Calculated properties

tetragonal V6WRu in No. 123 by SevenNet-0 (machine-learned potential) => formation energy per atom -0.23 eV/atom
rhombohedral CaS2C2O6Br6 in No. 148 by SOGGA (remark: doubtful: it includes the strain energy of another functional's geometry) => formation energy per atom -0.97 eV/atom
rhombohedral cadmium metasilicate in No. 148 by RPA@r2SCAN => formation energy per atom -2.25 eV/atom; vs lab value: CdSiO3 (phase not stated): formation enthalpy = -1189 kJ/mol (298 K)
orthorhombic AlB3N2P2 in No. 25 by PET-MAD-S 1.6 (machine-learned potential) => formation energy per atom -0.42 eV/atom
orthorhombic Rh5NiAl6 in No. 65 by r2SCAN+rVV10 => formation energy per atom -1.05 eV/atom
monoclinic Co3NiGe4 in No. 12 by LDA (remark: doubtful: it includes the strain energy of another functional's geometry) => formation energy per atom -0.34 eV/atom
trigonal Zr2TiS6 in No. 162 by LDA (remark: doubtful: it includes the strain energy of another functional's geometry) => formation energy per atom -1.59 eV/atom
monoclinic Fe3Si4 in No. 12, FM ordering by BEEF-vdW (remark: doubtful) => formation energy per atom -0.16 eV/atom
monoclinic Sn2SiGe2 in No. 8 by mBEEF (remark: doubtful: it includes the strain energy of another functional's geometry) => formation energy per atom 0.11 eV/atom
trigonal HfMnCrO6 in No. 149 by r²SCAN => formation energy per atom -2.65 eV/atom
orthorhombic BaSrAg2AsSb in No. 44 by GGA-PBEsol => formation energy per atom -0.77 eV/atom
Ti2FePt in P4/mmm by RPA@PBEsol (remark: doubtful: it includes the strain energy of another functional's geometry) => formation energy per atom -0.57 eV/atom